Formula  Space group  Case  Theory  Theoretical maximum bandgap in the neighbourhood of the Fermi energy [eV]  Theoretical electronic gap between occupied and empty levels [eV]
BaLaNO  Pmc21  neutral O vacancy, 32-atom cell  HSE06  1.089  1.089